Simulation summary

RPA@r²SCAN run on RbMgInF4 (space group I4mm) finished: formation enthalpy = -2.96 eV atom⁻¹
PET-OMat-S (machine-learned potential) run on BeZnSe2 (space group #31) finished: formation enthalpy = -0.74 eV atom⁻¹
N12 run on BiSbNb2O8 (space group P-1) (remark: doubtful: it includes the strain energy of another functional's geometry) finished: formation enthalpy = -2.14 eV atom⁻¹
PET-OMAD-S (machine-learned potential) run on InAlSe2 (space group C2/m) finished: formation enthalpy = -0.60 eV atom⁻¹